First-principles data

## Li-Sr-Ga compound Li₉Sr₂Ga₈ [R3̄m, #166]
r2SCAN results
atomic volume: 17.8 Å³ per atom

## Hf₂BCl₂ [P3̄m1, #164]
r2SCAN+rVV10 results
atomic volume: 18.6 Å³ per atom

## KPb2Ta3O10 [P1]
r2SCAN results
atomic volume: 14.8 Å³ per atom

## lithium iron oxide LiFe₃O₅ [P2₁, #4]
r2SCAN+U results
atomic volume: 13.1 Å³ per atom

## Os5Al4 [I4/mmm]
r2SCAN results
atomic volume: 13.6 Å³ per atom

## barium actinium arsenide Ba₃AcAs₃ [R3c, #161]
r2SCAN+rVV10 results
atomic volume: 34.0 Å³ per atom

## Ti₂B₂C [P6₃/mmc, #194]
PBE results
atomic volume: 9.2 Å³ per atom

## Hf-Zr-Ti compound HfZrTi₄ [P6/mmm, #191]
r2SCAN results
atomic volume: 19.1 Å³ per atom

## BaRh5 [P6/mmm]
r2SCAN results
atomic volume: 17.9 Å³ per atom

## VBaO₂N [Cm, #8]
r2SCAN+rVV10 results
atomic volume: 13.3 Å³ per atom

## gadolinium palladium phosphide Gd₃Pd₂P₄ [R3̄m, #166]
r2SCAN results
atomic volume: 20.4 Å³ per atom

## tantalum rhodium boride Ta₉Rh₂B₈ [Immm, #71]
PBE results
atomic volume: 12.0 Å³ per atom